Calculated properties

crystal, symmetry, case, method, remark, surface energy σ [J/m²]
HgMgTe2(11-20) surface, R3m, 4.6 Å film, DFT-LDA, doubtful: it includes the strain energy of another functional's geometry, 0.30
FeB-type titanium monosilicide(100) surface, -, 9.6 Å film, DFT-LDA, -, 2.75